Simulation summary

[MACE-MPA-0 (machine-learned potential)] HfTaNbC3 (space group P3m1), -1% uniaxial strain parallel to [0001]: total energy per atom referenced to zero strain = 1.756 meV/atom, uniaxial tensile stress (negative in compression) = -4.828 GPa
[PBE+D3(BJ)] Bi3Te2Se (space group P3m1), (0001) in-plane biaxial strain of +0.5%: total energy per atom referenced to zero strain = 0.347 meV/atom, mean in-plane stress (negative in compression) = 0.337 GPa
[EAM (force field)] W3Ta3PtAg (space group Pmmm), -1.5% biaxial strain in the (001) plane (remark: doubtful: it relaxed to a cell whose proportions differ from the given one's by over 8%): total energy per atom referenced to zero strain = 9.020 meV/atom, mean in-plane stress (negative in compression) = -5.776 GPa
[PET-OMat-S (machine-learned potential)] LaBiFe2O6 (space group R3), (0001) in-plane biaxial strain of +1.6%: total energy per atom referenced to zero strain = 6.217 meV/atom, mean in-plane stress (negative in compression) = 4.839 GPa
[PET-OMat-S (machine-learned potential)] GdYGe2 (space group Amm2), (100) in-plane biaxial strain of +1%: total energy per atom referenced to zero strain = 2.040 meV/atom, mean in-plane stress (negative in compression) = 1.377 GPa
[DFT (PBE)] ordered In0.5Ga0.25Al0.25Sb (space group Fmm2), (001) in-plane biaxial strain of +1.5%: total energy per atom referenced to zero strain = 2.665 meV/atom, mean in-plane stress (negative in compression) = 0.895 GPa
[MACE-MPA-0+D3(BJ) (machine-learned potential)] Ba2TiPbO6 (space group Amm2), -3% uniaxial strain parallel to [100]: total energy per atom referenced to zero strain = 7.037 meV/atom, uniaxial tensile stress (negative in compression) = -4.988 GPa
[PET-OMAD-S (machine-learned potential)] ordered Ba0.5Sr0.5HfO3 (space group P4/mmm), (001) in-plane biaxial strain of -1%: total energy per atom referenced to zero strain = 3.446 meV/atom, mean in-plane stress (negative in compression) = -4.025 GPa